DFT results

- BiInO2S (space group P4mm, No. 99): SevenNet-l3i5 (machine-learned potential) formation energy -1.1 eV per atom